r2SCAN+rVV10 predicts that LaTe3 (space group Cmcm) has a formation energy of -1.25 eV per atom.
r2SCAN gives Cd1 Cs1 Pr1 S3 (space group Cmcm) a formation energy of -1.67 eV per atom.
HSE06 predicts that Ge3 P5 (space group C2/m) has a formation energy of -0.02 eV per atom.
r2SCAN predicts that Si1 Te4 Zn2 (space group I-4) has a formation energy of -0.35 eV per atom.
r2SCAN gives Na2 Se4 Si1 Zn1 (space group I-42m) a formation energy of -0.94 eV per atom.
r2SCAN+rVV10 gives Mg1 Te8 (space group P1) a formation energy of -0.15 eV per atom.
r2SCAN gives Bi1 Hf2 K1 Pt2 Sb2 (space group P3m1) a formation energy of -0.80 eV per atom.
PBEsol gives C2 Ti1 V1 (space group R-3m) a formation energy of -0.73 eV per atom.
r2SCAN gives Ag7 Al3 B4 Cd3 Ti1 (space group P3m1) a formation energy of -0.17 eV per atom.
r2SCAN predicts that Ir1 Os1 Re6 (space group Pmm2) has a formation energy of -0.14 eV per atom.
r2SCAN gives Ag5 Cr1 Ga5 Mn4 Te15 (space group Cm) a formation energy of -0.37 eV per atom.
HSE06 predicts that In1 N4 P2 (space group P-62m) has a formation energy of -0.43 eV per atom.
r2SCAN+U gives O4 W1 Zr1 (space group C2/m) a formation energy of -2.86 eV per atom.
PBEsol predicts that Mg1 Os4 Sc5 (space group P4/m) has a formation energy of -0.30 eV per atom.
r2SCAN predicts that Ni4 Sc2 Sn5 Ti3 Zn1 (space group Imm2) has a formation energy of -0.57 eV per atom.
PBEsol gives C5 Mo1 Ti4 (space group I4/m) a formation energy of -0.78 eV per atom.
r2SCAN+U gives Fe1 Mn7 N1 O18 (space group P1) a formation energy of -1.60 eV per atom.
r2SCAN predicts that Fe1 Mn3 Rh6 (space group Cm) has a formation energy of -0.24 eV per atom.
r2SCAN gives B2 Co3 Dy1 (space group P6/mmm) a formation energy of -0.43 eV per atom.
r2SCAN predicts that KIr3Te8 (space group P-1) has a formation energy of -0.42 eV per atom.
r2SCAN+U gives YTiO3 (space group P1) a formation energy of -3.50 eV per atom.
r2SCAN+rVV10 gives Ba(IO3)2·H2O (space group P-1) a formation energy of -1.17 eV per atom. In the lab, Ba(IO3)2(H2O) (monoclinic, C2/c) shows a formation enthalpy of -1.155 eV/atom (298 K).
r2SCAN+rVV10 predicts that stibiocolumbite (NbSbO4) has a formation energy of -2.35 eV per atom.
revTPSS gives Mo2CuGa2Al3 (space group P-4m2) a formation energy of -0.29 eV per atom.